F6 Ga1 Ni1 Tl1(11-20) surface in P312, #149, 5.2 Å film | r2SCAN+rVV10 | ionization energy: 6.26 eV
Bi2SbTe4 in Imma | MACE-MPA-0 (machine-learned potential) | mean atomic volume: 35.8 Å3/atom
tetragonal BaWO4(001) surface, 6.3 Å film | PBEsol | calculated Eg (direct): 4.676 eV
Au2 Ru1 Zr1 in P4/mmm, #123, neutral N interstitial defect, 32-atom cell, from the pure elements | rMS-RPBEl (remark: doubtful: it includes the strain energy of another functional's geometry) | defect formation energy: 1.66 eV
Sb3 Y5 in P63/mcm, #193, neutral missing Y atom (8-fold site), 32-atom cell | LDA | near-Fermi-level density of states (DOS, window half-width ≈ 0.4 eV): 0.789 states/eV per atom
Fe4 Ge6 Hf1(100) surface in I-42m, #121, 9.1 Å film | r2SCAN (remark: doubtful) | nearest-neighbor distance averaged over all atoms: 2.359 Å | film thickness (nucleus to nucleus): 8.292 Å | min. internuclear distance: 2.265 Å
MgSnZn2O4 in Cm, neutral Zn-on-Sn antisite, 32-atom cell, from the pure elements | r2SCAN | defect formation energy: -1.55 eV
S3 Sb4 Te3 in P2/m, #10, two-dimensional structure, 3 layers | r2SCAN+D3(BJ) (remark: doubtful: the cells may differ in a second way, such as a distortion that only some of them made, so their differences needn't come from the stated change) | E_vac − E_CBM: 4.79 eV
Ge5 N6 O3 Re1 in P1, #1, far pair | PET-OMat-S (machine-learned potential) | pair interaction energy (negative = attractive): 0.098 eV
hexagonal LaH3O3(0001) surface, 5.7 Å film | BLYP (remark: doubtful: it includes the strain energy of another functional's geometry) | E_surf: 0.56 J m⁻²
Cd7 Hg1 S2 Se6 in P3m1, #156, neutral missing S atom (next to 4 Cd), 32-atom cell, from the pure elements | r2SCAN | defect formation energy: 3.24 eV
TiNi6Ge6 in P6/mmm, (10-11) surface, 3.8 Å film | LDA | workfunction: 4.63 eV